crystal & space group & functional & hole band mass in a direction inclined at 7° to [001] [m_0] & hole effective mass at 7° from the normal to the bc plane [m_0] & hole effective mass along the b axis [m_0] \\
\hline
WIn$_{2}$TlF$_{8}$ & C2/m, No. 12 & r2SCAN+U & 0.54 & 3.2 & 12 \\